First-principles data

With r2SCAN molecular dynamics, we obtain for the recoil ejection of H from the surface of initially bare Mo(110), then modified (added H: 1.2 per nm²) (kick along the outward normal to the H atom, which has 3 H-Mo bonds to the surface and is outermost, 0.84 nm² cell at 0 K, one trajectory after a recoil of 3.258 eV) a magnetic moment within the H's atomic spheres (at 2.21 fs) of 0.00 μB, a magnetic moment within the H's atomic spheres (at 4.76 fs) of 0.00 μB, a magnetic moment within the H's atomic spheres (at 7.48 fs) of 0.00 μB, a magnetic moment within the H's atomic spheres (at 12.16 fs) of 0.30 μB and a magnetic moment within the H's atomic spheres (at 18.98 fs) of 0.35 μB.
With r2SCAN molecular dynamics, we obtain for the recoil ejection of H from the surface of a-SiO₂ with 2.1 OSi(CH3)3 and 2.1 OH per nm² (kick along the outward normal to the H atom, which has 1 H-O bond to the surface and lies 3.80 Å below the highest atom, 1.45 nm² cell at 0 K, one trajectory after a recoil of 8.55 eV) (remark: a learned potential made the glass) a magnetic moment within the H's atomic spheres (at 15.12 fs) of 0.20 μB, a magnetic moment within the H's atomic spheres (at 18.27 fs) of 0.29 μB, a magnetic moment within the H's atomic spheres (at 21.54 fs) of 0.36 μB, a magnetic moment within the H's atomic spheres (at 24.84 fs) of 0.38 μB, a magnetic moment within the H's atomic spheres (at 28.13 fs) of 0.38 μB and a magnetic moment within the H's atomic spheres (at 31.43 fs) of 0.38 μB.